Al4P2AsSb (space group I-4), Si_P (site 1 of 2), site fraction 1/8
functional: r2SCAN meta-GGA
remark: doubtful
M_tot per cell: 0.332 μ_B
maximum local spin moment: 0.060 μ_B

Al4TiGeO10 (space group Amm2), Si_Al (site 2 of 2), x_Si = 25%
functional: r2SCAN meta-GGA
remark: doubtful: the moment doesn't fit the electron count, so bands are partly filled on this k-mesh
M_tot per cell: 0.723 μ_B
maximum local spin moment: 0.341 μ_B

MgNiO3 (space group R-3), neutral H interstitial, 40-atom cell
functional: r2SCAN meta-GGA
M_tot per cell: 1 μ_B
maximum local spin moment: 0.850 μ_B

LaCoH6 (space group R-3m), Nd_La, site fraction 1/4
functional: r2SCAN meta-GGA
M_tot per cell: 3 μ_B
maximum local spin moment: 3.060 μ_B

Li2BaMnV2O8 (space group P-3), Vac_Li (q = 0), supercell of 42 atoms
functional: DFT-LDA
M_tot per cell: 14 μ_B
maximum local spin moment: 3.994 μ_B

thortveitite (Sc2Si2O7), Ta_Sc, site fraction 1/6
functional: DFT-LDA
remark: doubtful: the moment doesn't fit the electron count, so bands are partly filled on this k-mesh
M_tot per cell: 1.899 μ_B
maximum local spin moment: 1.139 μ_B

I (space group C2), Te_I (site 3 of 4), site fraction 1/24
functional: rVV10
M_tot per cell: 1 μ_B
maximum local spin moment: 0.385 μ_B

cubic perovskite BaOsO3, Ru_Os, site fraction 1/7
functional: HSE06 hybrid DFT
M_tot per cell: 14 μ_B
maximum local spin moment: 1.215 μ_B

Zn8S4Se3Te (space group P3m1), Sb_S (site 3 of 4), site fraction 1/12
functional: GGA-PBEsol
remark: doubtful
M_tot per cell: 0.478 μ_B
maximum local spin moment: 0.101 μ_B

MnSe (space group Pmm2), Ag_Mn (7-fold site), site fraction 1/12
functional: r2SCAN meta-GGA
remark: doubtful: the moment doesn't fit the electron count, so bands are partly filled on this k-mesh
M_tot per cell: 4.5 μ_B
maximum local spin moment: 4.384 μ_B

Sr2AlO3H (space group I4mm), V_H (q = 0), supercell of 35 atoms
functional: DFT-LDA
M_tot per cell: 1 μ_B
maximum local spin moment: 0.199 μ_B

La3Fe5O12 (space group Ia-3d), Ca substituting for La, 1 in 12
functional: r2SCAN meta-GGA
M_tot per cell: 99 μ_B
maximum local spin moment: 4.114 μ_B

RbLiCrO4 (space group P31c), F_O (5-fold site), site fraction 1/24
functional: vdW-DF-C09
M_tot per cell: 1 μ_B
maximum local spin moment: 0.815 μ_B

FeCo2InN (space group P4/mmm), O substituting for N, 1 in 6
functional: HSE03
M_tot per cell: 27.12 μ_B
maximum local spin moment: 2.428 μ_B

tetragonal AgGaS2, W_Ga, site fraction 1/10
functional: GGA-PBEsol
M_tot per cell: 1 μ_B
maximum local spin moment: 0.462 μ_B

beta-HfMo2O8, P_O (3-fold site), site fraction 1/32
functional: OFR2
M_tot per cell: 1 μ_B
maximum local spin moment: 0.341 μ_B

Ba3Y2MoO9 (space group P-3m1), neutral Y-on-Ba antisite (site 1 of 2), 30-atom cell
functional: r2SCAN+rVV10
M_tot per cell: 1 μ_B
maximum local spin moment: 0.304 μ_B

LiGaMn2O6 (space group R3), neutral Li vacancy, 40-atom cell
functional: r2SCAN meta-GGA
M_tot per cell: 23 μ_B
maximum local spin moment: 2.670 μ_B

GaAlSb2 (space group I-42d), Ti_Al, site fraction 1/10
functional: r2SCAN meta-GGA
M_tot per cell: 1 μ_B
maximum local spin moment: 0.940 μ_B

MnSnS4, V_Sn (q = 0) in a sheet, supercell of 36 atoms
functional: DFT-LDA
remark: doubtful: the moment doesn't fit the electron count, so bands are partly filled on this k-mesh
M_tot per cell: 17.47 μ_B
maximum local spin moment: 3.115 μ_B

RaHfO3 (space group Pm-3m), V_Ra (q = 0), supercell of 35 atoms
functional: GGA-PBEsol
M_tot per cell: 2 μ_B
maximum local spin moment: 0.095 μ_B

Ba2SrV2O8 (space group R-3m), neutral O interstitial, 26-atom cell
functional: PBEsol+U
M_tot per cell: 2 μ_B
maximum local spin moment: 1.120 μ_B

Hf3ZrSe5Te3 (space group P1), Nb_Hf (next to 4 Se and 2 Te), site fraction 1/6
functional: r2SCAN meta-GGA
remark: doubtful
M_tot per cell: 0.917 μ_B
maximum local spin moment: 0.681 μ_B

Hf2Zr2S7Se (space group P3m1), Hf_i (q = 0), supercell of 48 atoms
functional: HSE06+D3(BJ)
remark: doubtful
M_tot per cell: 0.500 μ_B
maximum local spin moment: 0.063 μ_B